Task: estimate the r2SCAN result for In<sub>2</sub>AlGaP<sub>2</sub>Sb<sub>2</sub> [Cm].
Answer: mass per unit volume 4.827 g/cm3, average nearest-neighbor distance 2.505 Å, a-axis length 14.16 Å, b-axis lattice constant 4.238 Å, c 7.355 Å and β (conventional cell) 100.0 °

Task: estimate the r2SCAN result for ZnSc<sub>2</sub>SnN<sub>4</sub> [I-4].
Answer: mass per unit volume 4.904 g/cm3, average nearest-neighbor distance 2.081 Å, a-axis length 4.810 Å, c 9.660 Å and avg. NN distance at the Sc site (4 neighbors) 2.094 Å

Task: estimate the HSE06 result for Sr2Ag2Se3 [C2/m].
Answer: mass per unit volume 5.726 g/cm3, average nearest-neighbor distance 2.824 Å, a-axis length 15.81 Å, b-axis lattice constant 4.284 Å, c 12.59 Å and β (conventional cell) 121.3 °

Q: What does r2SCAN give for CsSrAs [P4/nmm]?
A: The mass per unit volume is 3.925 g/cm3, the average nearest-neighbor distance is 3.304 Å, the a-axis length is 5.480 Å, the c is 8.325 Å and the avg. NN distance at the Sr site (4 neighbors) is 3.137 Å.

Q: What does r2SCAN give for TiCuPt [P6<sub>3</sub>/mmc]?
A: The mass per unit volume is 11.58 g/cm3, the average nearest-neighbor distance is 2.567 Å, the a-axis length is 4.412 Å, the c is 5.212 Å and the avg. NN distance at the Cu site (14 neighbors) is 2.825 Å.

Q: What does r2SCAN give for MgHf2Ti [P4/mmm]?
A: The mass per unit volume is 8.476 g/cm3, the average nearest-neighbor distance is 2.983 Å, the a-axis length is 3.011 Å, the c is 9.271 Å and the avg. NN distance at the Hf site (12 neighbors) is 3.105 Å.

Q: What does r2SCAN give for Na2BaSnO4 [I-42m]?
A: The mass per unit volume is 4.749 g/cm3, the average nearest-neighbor distance is 2.142 Å, the a-axis length is 5.915 Å, the c is 7.317 Å and the mean separation ⟨d⟩ between sodium and its 4 closest neighbors is 2.265 Å.

Q: What does r2SCAN give for AgSnSeF [P4/nmm]?
A: The mass per unit volume is 6.904 g/cm3, the average nearest-neighbor distance is 2.646 Å, the a-axis length is 4.059 Å, the c is 9.475 Å and the avg. NN distance at the Sn site (4 neighbors) is 2.504 Å.

Q: What does r2SCAN give for half-Heusler HfRhAs [F-43m]?
A: The mass per unit volume is 10.72 g/cm3, the average nearest-neighbor distance is 2.617 Å, the a-axis length is 6.045 Å and the avg. NN distance at the Hf site (4 neighbors) is 2.617 Å.

Q: What does HSE06 give for Cs2RbNa3As2 [R-3m]?
A: The mass per unit volume is 2.928 g/cm3, the average nearest-neighbor distance is 3.189 Å, the a-axis length is 6.708 Å, the c is 24.89 Å, the mean separation ⟨d⟩ between cesium and its 13 closest neighbors is 4.108 Å and the mean separation ⟨d⟩ between rubidium and its 13 closest neighbors is 4.293 Å.

Task: estimate the r2SCAN result for MgCd<sub>2</sub>SnO<sub>4</sub> [R3m].
Answer: mass per unit volume 5.702 g/cm3, average nearest-neighbor distance 2.124 Å, a-axis length 3.460 Å, c 36.39 Å and avg. NN distance at the Sn site (4 neighbors) 2.317 Å

Q: What does r2SCAN give for TaO [R-3m]?
A: The mass per unit volume is 14.80 g/cm3, the average nearest-neighbor distance is 2.291 Å, the a-axis length is 2.806 Å, the c is 9.721 Å and the avg. NN distance at the Ta site (6 neighbors) is 2.291 Å.

In experiments on SrSnO3 (orthorhombic, Pnma), the density is 6.56 g/cm³ (powder, X-ray density).
Task: estimate the r2SCAN result for SrSnO<sub>3</sub> [R-3].
Answer: mass per unit volume 5.708 g/cm3, average nearest-neighbor distance 2.144 Å, a-axis length 5.621 Å, c 16.22 Å and avg. NN distance at the Sr site (6 neighbors) 2.537 Å

Task: estimate the r2SCAN result for KAlSeS [C2].
Answer: mass per unit volume 2.294 g/cm3, average nearest-neighbor distance 2.541 Å, a-axis length 12.40 Å, b-axis lattice constant 7.049 Å, c 5.928 Å and β (conventional cell) 98.43 °

Q: What does r2SCAN give for BaCaSb<sub>2</sub>N<sub>2</sub> [P-4m2]?
A: The mass per unit volume is 5.639 g/cm3, the average nearest-neighbor distance is 2.399 Å, the a-axis length is 4.218 Å, the c is 7.429 Å and the avg. NN distance at the Sb site (2 neighbors) is 2.180 Å.

Task: estimate the PBEsol result for Y<sub>2</sub>Co<sub>2</sub>RhSi [C2/m].
Answer: mass per unit volume 7.641 g/cm3, average nearest-neighbor distance 2.564 Å, a-axis length 8.158 Å, b-axis lattice constant 5.215 Å, c 5.013 Å and β (conventional cell) 119.6 °

Task: estimate the HSE06+D3 result for Li<sub>2</sub>H<sub>6</sub>SO<sub>3</sub> [Amm2].
Answer: mass per unit volume 1.547 g/cm3, average nearest-neighbor distance 1.244 Å, a-axis length 3.996 Å, b-axis lattice constant 6.519 Å, c 8.241 Å and mean O NN distance 0.991 Å

Task: estimate the r2SCAN result for Y<sub>3</sub>PdAg<sub>2</sub> [P4/mmm].
Answer: mass per unit volume 7.087 g/cm3, average nearest-neighbor distance 3.084 Å, a-axis length 3.565 Å, c 10.86 Å and avg. NN distance at the Ag site (14 neighbors) 3.327 Å

Task: estimate the r2SCAN result for Ti<sub>5</sub>VC<sub>3</sub>N<sub>3</sub> [P3m1].
Answer: mass per unit volume 5.302 g/cm3, average nearest-neighbor distance 2.118 Å, a-axis length 3.005 Å, c 14.75 Å and avg. NN distance at the V site (6 neighbors) 2.096 Å

Experiment gives Au (ccp, Fm-3m) a density of 19.32 g/cm³ (293 K).
Task: estimate the r2SCAN result for dhcp Au (started as P63/mmc).
Answer: mass per unit volume 18.62 g/cm3, average nearest-neighbor distance 2.888 Å, a-axis length 2.888 Å, c 9.722 Å and smallest separation between any gold atom and another atom 2.888 Å

Task: estimate the r2SCAN result for MoAg3 [Pmmm].
Answer: mass per unit volume 10.38 g/cm3, average nearest-neighbor distance 2.691 Å, a-axis length 2.691 Å, b-axis lattice constant 4.200 Å, c 5.938 Å and avg. NN distance at the Ag site (12 neighbors) 2.884 Å

Task: estimate the r2SCAN result for InAl<sub>2</sub>As<sub>2</sub>Bi [Pm].
Answer: mass per unit volume 5.336 g/cm3, average nearest-neighbor distance 2.558 Å, a-axis length 7.424 Å, b-axis lattice constant 4.236 Å, c 10.44 Å and β (conventional cell) 90.42 °

Task: estimate the r2SCAN result for Ti<sub>2</sub>MoCu [Fm-3m].
Answer: mass per unit volume 7.095 g/cm3, average nearest-neighbor distance 2.687 Å, a-axis length 6.205 Å and avg. NN distance at the Cu site (8 neighbors) 2.687 Å

Task: estimate the r2SCAN result for LiZnBiF<sub>6</sub> [P3].
Answer: mass per unit volume 6.321 g/cm3, average nearest-neighbor distance 2.051 Å, a-axis length 5.479 Å, c 3.994 Å and avg. NN distance at the Zn site (9 neighbors) 2.433 Å